zinc blende indium(III) phosphide (F-43m, no. 216), S-N pair (SP–NP), defect charge +1, Cs point symmetry by DFT-r2SCAN → mean bond length d_N–In from the defect N to its 4 nearest In atoms (64-atom host supercell, 1×1×1 k-mesh) 2.257 Å, net μ_spin 0 μB